Simulation summary

Q: What does scalar-relativistic PBE0 give for an isolated pair of neutral Ti and Lu atoms (lowest electronic state found, relative to the separate atoms) (remark: not checked against measurements)?
A: The pair potential V(r) at r = 1.3 Å is 32.26 eV, the pair potential V(r) at r = 1.4 Å is 20.26 eV, the pair potential V(r) at r = 1.5 Å is 12.55 eV, the pair potential V(r) at r = 1.6 Å is 7.500 eV, the pair potential V(r) at r = 1.8 Å is 2.486 eV and the pair potential V(r) at r = 2 Å is 0.510 eV.

Q: What does scalar-relativistic ωB97M-V give for a pair of neutral Ag and Ba atoms in vacuum (lowest potential curve found, separated-atom asymptote set to zero) (remark: not checked against measurements)?
A: The pair potential V(r) at r = 0.8 Å is 720.0 eV, the pair potential V(r) at r = 0.9 Å is 453.3 eV, the pair potential V(r) at r = 1 Å is 284.1 eV, the pair potential V(r) at r = 1.1 Å is 179.2 eV, the pair potential V(r) at r = 1.2 Å is 114.8 eV and the pair potential V(r) at r = 1.3 Å is 74.78 eV.

Q: What does scalar-relativistic CCSD(T) give for a single gas-phase pair of neutral Re atoms (lowest potential curve found, separated-atom asymptote set to zero) (remark: not checked against measurements)?
A: The pair potential V(r) at r = 0.5 Å is 5214.6 eV.

Task: estimate the scalar-relativistic LDA result for a pair of neutral Zn and As atoms in vacuum (lowest potential curve found, separated-atom asymptote set to zero) (remark: not checked against measurements).
Answer: pair potential V(r) at r = 1.2 Å 38.46 eV, pair potential V(r) at r = 1.3 Å 24.06 eV, pair potential V(r) at r = 1.4 Å 14.90 eV, pair potential V(r) at r = 1.5 Å 8.975 eV, pair potential V(r) at r = 1.6 Å 5.137 eV and pair potential V(r) at r = 1.8 Å 1.112 eV

Q: What does scalar-relativistic Hartree-Fock give for a pair of neutral La and Ir atoms in vacuum (lowest potential curve found, separated-atom asymptote set to zero) (remark: not checked against measurements; lacks spin-orbit coupling, which matters here)?
A: The pair potential V(r) at r = 1.1 Å is 205.4 eV, the pair potential V(r) at r = 1.2 Å is 127.0 eV, the pair potential V(r) at r = 1.3 Å is 78.18 eV, the pair potential V(r) at r = 1.4 Å is 47.58 eV, the pair potential V(r) at r = 1.5 Å is 28.23 eV and the pair potential V(r) at r = 1.6 Å is 16.01 eV.

Q: What does scalar-relativistic CCSD(T) give for an isolated pair of neutral He and In atoms (lowest electronic state found, relative to the separate atoms) (remark: not checked against measurements)?
A: The pair potential V(r) at r = 2.2 Å is 0.359 eV, the pair potential V(r) at r = 2.4 Å is 0.186 eV, the pair potential V(r) at r = 2.6 Å is 0.092 eV and the pair potential V(r) at r = 2.8 Å is 0.041 eV.

Q: What does scalar-relativistic MP2 give for a pair of neutral Li and Y atoms in vacuum (lowest potential curve found, separated-atom asymptote set to zero) (remark: not checked against measurements)?
A: The pair potential V(r) at r = 2 Å is 1.271 eV, the pair potential V(r) at r = 2.2 Å is 0.682 eV and the pair potential V(r) at r = 2.4 Å is 0.352 eV.

Q: What does scalar-relativistic Hartree-Fock give for a pair of neutral Ar and Xe atoms in vacuum (lowest potential curve found, separated-atom asymptote set to zero) (remark: the same calculation in r2SCAN missed its lab check on noble gases' repulsion below 80 eV)?
A: The pair potential V(r) at r = 0.6 Å is 1018.2 eV, the pair potential V(r) at r = 0.7 Å is 621.1 eV, the pair potential V(r) at r = 0.8 Å is 405.5 eV, the pair potential V(r) at r = 0.9 Å is 277.0 eV, the pair potential V(r) at r = 1 Å is 195.0 eV and the pair potential V(r) at r = 1.1 Å is 139.1 eV.